Crystal & System & Method & Remark & E$_{vac}$ − E$_{VBM}$(bulk) averaged over both surfaces [eV] \\
\hline
T-phase (P42/nmc) HfO$_2$ (112) film with 8 layers of metal ions and vacuum on both sides & Miller indices referred to a 3.6 × 3.6 × 5.2 Å cell, NH substituted for O, 1 per 36 Å² surface cell on each side & one-shot HSE06 on r²SCAN+rVV10 orbitals and geometries & this method missed its lab check; it may have no barrier to the lower form; sensitive to the arrangement of H; only metastable; the k-mesh can miss a band edge & 7.24 \\